With r2SCAN, we obtain for a Zn atom (bonded to 4 O; 2.52 Å from the defect) at an O vacancy holding one H (charge +1; as H on metal; the missing O was bonded to 1 Ga and 3 Zn; nearest metals Ga at 1.8 Å, Zn at 2.0 Å, Zn at 2.5 Å, Zn at 2.7 Å and Ga at 3.2 Å) in a-Ga-Zn-O (cation ratio Ga:Zn = 1:5) (remark: such values missed their lab check; a learned potential made the glass) a ⁶⁷Zn NQCC (C_Q) of 28.8 MHz and an EFG tensor asymmetry of 0.76.
With binary-encounter-Bethe (BEB) theory on Hartree-Fock orbitals with an ωB97M-V threshold, we obtain for gaseous ZnEt2(py) (name: diethyl(pyridine)zinc) (remark: this method missed its lab check) a maximum total electron ionization cross section σ_max of 26.2 Å².
Calculations on tetragonal P42/nmc HfO2 with Sc substituting 6.25% of the cation sites and charge-compensating vacancies on 1.56% of the O sites (in-plane cell vectors of the polar phase's (111) plane scaled by 0% biaxial strain, own orientation of lowest energy, one special quasi-random Hf30Sc2O63 cell) with HSE06 on r2SCAN+rVV10 geometries (remark: not checked against measurements; the tetragonal cell is distorted, and is tetragonal only on average) yield an E_HOMO − E_HOMO(polar Pca2_1 film), anion-aligned of -0.08 eV and a CBO with respect to the polar Pca21 film, aligned at the anions of 0.72 eV.
With PBEsol with spin–orbit coupling + Landauer transport, we obtain for the bcc W Σ9 (114)[1-10] symmetrical tilt grain boundary containing S (solute in interstitial positions, 4.69 per nm² of boundary area) (remark: the same calculation in r2SCAN missed its lab check on pure metals' clean boundaries; the solute changed the boundary's structure; may not be converged) a solute-induced increase in specific grain boundary resistance of 0.55 fΩ m², a specific resistance (resistance × area) of 2.15 fΩ m², a mean reflection coefficient for electrons of 63.4 % and an area-normalised Landauer conductance, G/A of 0.2951 ×10¹⁵ S/m².
Calculations on Si3H8(a) → SiH3SiH2SiH2(a) + H(a) on Si-terminated Mo3Si(110) predosed to a coverage of 14.8 F atoms/nm² (A = 1.35 nm²) with harmonic transition-state theory on r2SCAN+rVV10//rev-vdW-DF2 (remark: the same calculation in rev-vdW-DF2 missed its lab check on clean surfaces' barriers; the surface itself rearranges; the layer rearranges into a lower form than its reference; it may split as it lands; the layer has a lower arrangement that the search missed; counts from the reactant's rearranged layer; the top may be too high, as its layer is in a higher form than the reactant's; may include a further rebuilding of the surface) yield a lg(k_fwd/s⁻¹) at 200 °C of 7.1, a lg(k_fwd/s⁻¹) at 300 °C of 7.7 and a lg(k_fwd/s⁻¹) at 400 °C of 8.2.
With PBEsol on rescaled r2SCAN geometries, we obtain for a free-standing 0.44 nm thick (10-10) film of trigonal Al3Pt2 (P-3m1) (4 atomic planes, top and bottom surfaces terminated by aluminum) (remark: this method missed its lab check on elements' work functions) an electron work function of 4.08 eV.
Calculations on a surface Hf atom (bonded to 4 O and 2 F, and to Cl of the adsorbate; 0.9 Å below the adsorbate-free surface's top heavy atom) beside reacted HCl (split into Cl (on Hf) and H (on O)) on fluorinated monoclinic HfO2(001), with 7.6 bridging F per nm² (coverage 0.95 per nm²) with PBEsol ΔSCF on r2SCAN+rVV10 geometries (remark: its lab check passed, but had no case like this; one of several forms of this termination; the surface is metastable, as it has a lower form; other products may be lower; less sure for a transition metal in a compound) yield an EB(Hf 4f7/2) − EB(substrate Hf 4f7/2) of 0.46 eV.
Calculations on the reactant-complex minimum on the gas-phase potential energy surface for the oxidative addition Mo(CH2CHCHCH2)2 + SiH2Cl2 → Mo(CH2CHCHCH2)2(SiH2Cl)Cl (in the S = 1 spin state) with PW6B95-D3(BJ)//ωB97X-D3(BJ) (remark: not checked against measurements) yield a H(298 K) − ΣH(free reactants, 298 K) of -26.6 kJ mol⁻¹.
With r2SCAN, we obtain for an O vacancy with added H near the interface of orthorhombic HfO2(100) on amorphous SiO2 (0.7 Å into the orthorhombic HfO2 from interface 1) (remark: one site in one model; not checked against measurements) an energy released on binding a free H atom, with the defect in charge state +1 both before and after of 3.82 eV, an energy released on binding a free H atom, with the defect in charge state 0 both before and after of 3.18 eV, an energy released on binding a free H atom, with the defect in charge state -1 both before and after of 3.31 eV and a binding energy (positive if bound) relative to a free H atom (Fermi level at the CBM of orthorhombic HfO2) of 3.31 eV.
With r2SCAN, we obtain for calcium-doped InP (F-43m) with a dopant concentration of 3.1×10²⁰ atoms/cm³ (1.56% of the indium replaced) (periodically repeated neutral impurity, at the pure host's r2SCAN+rVV10 lattice constants, SOC not included) (remark: not checked against measurements) a Fermi level position below the valence band maximum of 0.098 eV and an E_CBM − EF of 1.196 eV.
With RPBE//r2SCAN+rVV10, we obtain for the reaction HBr(g) → HBr(surface, split or whole) on initially bare α-Al2O3(1-102), after adsorbing 8.2 HBr per nm² (1.22 nm² cell) (remark: not checked against measurements; a rebuilt layer, which a real surface needn't reach) an average reaction energy from zero to this coverage of -0.85 eV and a mean ΔE_rxn from 6.6 nm⁻² up to this coverage of -0.29 eV.
Calculations on Al(Me-amd)(CH3)2 adsorbed on Al-terminated Ni2Al3(10-11) (Me-amd: N,N'-dimethylacetamidinate) with optB88-vdW//rev-vdW-DF2 (remark: the same calculation in rev-vdW-DF2 missed its lab check) yield an Ead (negative = bound) of -2.42 eV and an E_f (vs. Al(s), CH4(g), NH3(g), H2(g)) of 1.87 eV.
Calculations on CH3 adsorbed on the Ru(10-15) surface precovered with 8.9 × 10^14 O atoms/cm² (A = 1.35 nm²) with rev-vdW-DF2 (remark: this method missed its lab check on clean surfaces; the layer rearranges into a higher form than its reference, and a lower one may exist; the search may have missed a lower arrangement of the layer) yield an Ead (negative = bound) of -2.03 eV and an adsorption energy penalty vs. the clean surface (positive = weaker binding) of 0.60 eV.
Calculations on the reaction SiH2I2* → SiHI2* + H* on Ru/Si-terminated CsCl-type RuSi(110) precovered with 5.1 I per nm² (0.97 nm² cell) with rev-vdW-DF2 yield a length of the breaking Si-H bond in the transition state of 3.43 Å, an absolute value of the transition-state imaginary frequency, frozen slab of 459 cm^-1, a net adsorbate charge at the transition state from Bader analysis of -0.39 e and a change in forward activation energy on including zero-point energy of -0.08 eV.
Calculations on the reaction Hf(N(CH3)2)3(NH3)(Cp)* → Hf(N(CH3)2)3(Cp)* + NH3* on Hf/N-terminated HfN(100) with optB88-vdW//rev-vdW-DF2 (remark: this method puts whole depositions too far uphill) yield a reaction energy E_rxn, non-interacting separate adsorbates of -0.50 eV.
With r2SCAN+rVV10, we obtain for a shorted capacitor of wurtzite Al0.67Sc0.33N (0001) between Pt(111) electrodes (8 cation planes thick, ordered alloy with zigzag chains of the rarer cation, fcc Pt strained to fit the film, abrupt single-domain model, polarized from bottom to top, with one N vacancy in the layer of cation plane 5 from the bottom, one per 55 Å², neutral cell) (remark: not checked against measurements) a ΔE_vac (ref. N2, 0 K, uncorrected) of 4.02 eV, a defect-induced change in total Bader electron population of the bottom electrode's host atoms of 0.15 and a number of electrons donated by the defect to the top electrode's own atoms (Bader analysis) of 0.21.
With HSE06 + one-dimensional multiphonon theory, we obtain for Ca on Ga's site next to a vacancy of Ga in wurtzite GaN (P63mc) (net spin 1 μB at charge -1 and 2 μB at charge -2, in a metastable form at charge -2) (remark: one charge is never the lowest (negative U); the pair isn't bound at some charges; such values missed their lab check badly, and real capture can be far faster) a direct multiphonon electron capture cross-section at 300 K, charge state -1 of 1.2e-18 cm², a direct multiphonon electron capture cross-section at 150 K, charge state -1 of 2.9e-21 cm², a direct multiphonon electron capture cross-section at 450 K, charge state -1 of 1.3e-17 cm², a Cn (300 K, direct multiphonon capture, defect charge q = -1 before capture) of 3.1e-11 cm³/s and an activation energy of the electron capture cross-section near 300 K, charge state -1 of 0.18 eV.
Calculations on wz-GaN with a cation-site Lu concentration of 33.3% ((0001) film biaxially strained by +1%, one Ga32Lu16N48 SQS, P reversal in 48 f.u., lowest path found, path unconstrained) with LDA (remark: not checked against measurements) yield a ferroelectric switching barrier of 71.8 meV per formula unit.
Calculations on cubic ZrN (Fm-3m) (relaxed [111] tensile loading at a fixed hydrostatic pressure of −2 GPa, stress and strain measured from equilibrium at that pressure) with PBEsol yield a true stress at 1% tensile strain of 3.19 GPa, a true stress at 2.5% tensile strain of 7.99 GPa, a true stress at 5% tensile strain of 15.9 GPa, a true stress at 7.5% tensile strain of 23.8 GPa, a true stress at 10% tensile strain of 31.6 GPa and a true stress at 12.5% tensile strain of 39.1 GPa.
With HSE06, we obtain for interstitial O near the Si(110)/SiO2 interface (depth 5.7 Å in a-SiO2 from interface 2, q = 0: 1 H and 1 O neighbours, q = -2: 1 H and 1 Si neighbours) (remark: one site in one model) a M_tot (spin) for charge state -2 of 0.00 μB, a distance from the O atom to its nearest bonded neighbor, H, in the -2 charge state of 1.090 Å and an atomic charge of O in the intrinsic atomic orbital basis, charge state -2 of -0.92 e.
Calculations on the reaction [Cu(C6H5N3)(H2O)5]²⁺ + C6H5N3 ⇌ [Cu(C6H5N3)2(H2O)4]²⁺ + H2O in aqueous solution (ligand, in any protonation state: benzotriazole) with ωB97M-V/SMD//B3LYP-D4 with no outer waters (remark: this method missed its lab check; the method's mean absolute error on like measurements is 9.3 log units; a structure keeps a stray imaginary mode) yield a lg K for complex formation at 25 °C of 2.1 and a standard reaction Gibbs energy at 25 °C of -12.0 kJ mol⁻¹.
With r2SCAN, we obtain for the 12 O atoms (those within 4 Å of the defect) at an O vacancy (charge 0; the missing O was bonded to 3 In and 1 Zn; nearest metals In at 1.9 Å, In at 2.2 Å, Zn at 2.5 Å, In at 2.6 Å and Ga at 3.2 Å) in amorphous In-Ga-Zn oxide (In:Ga:Zn = 4:1:1) (remark: not checked against measurements; a learned potential made the glass) a mean initial-state O 1s core-level shift (CLS) in binding energy vs. the same atoms without the defect of 0.04 eV.
Calculations on the dissociation of SiBr2Cl* into SiBr2* and Cl* on the Si-terminated HfSi(210) surface (lattice parameters b < c < a) with RPBE//rev-vdW-DF2 yield an intrinsic activation energy of the surface step, from the adsorbed reactant of 0.15 eV.
With LAK on r2SCAN geometries, we obtain for an In atom (bonded to 6 O; 2.04 Å from the defect) at an O vacancy (charge +2; the missing O was bonded to 1 In, 2 Ga and 1 Zn; nearest metals In at 2.0 Å, Ga at 2.3 Å, Zn at 2.4 Å, Ga at 2.4 Å and In at 2.7 Å) in amorphous InGaZnO_x (In/Ga/Zn molar ratio 1/3/2) (remark: such values missed their lab check, which had only other elements; a learned potential made the glass; includes a lasting rearrangement of the glass) an indium-115 quadrupolar coupling C_Q of 250 MHz.